formula & case & theory & formation energy [eV] \\
\hline
L10 MnGa & neutral antisite Ga on the Mn sublattice (Ga(Mn)), in the gallium-rich limit, using a cell of 32 atoms & DFT-PBEsol & 0.4 \\